DFT results

formula & case & method & remark & result \\
\hline
vacuum-separated HfO₂ (111) slab containing 6 cation layers and constructed from the monoclinic structure (space group P21/c) & bare, doped with 2 Al for Hf and 1 O vacancy per 49 Å² cell, dopants in the second cation layer & one-shot HSE06 on r2SCAN+rVV10 orbitals and geometries & not checked against measurements & solution energy (taking up corundum and giving off monoclinic HfO2) 1.008 eV per Al \\
a free-standing (001) film of 6 cation layers cut from monoclinic (P21/c) ZrO2 & 2×1 cell, bare, doped with 2 Al for Zr and 1 O vacancy per 54 Å² cell, dopants in the middle layers & one-shot HSE06 on r2SCAN+rVV10 orbitals and geometries & not checked against measurements; the doped film is only metastable & solution energy (taking up corundum and giving off monoclinic ZrO2) 0.966 eV per Al \\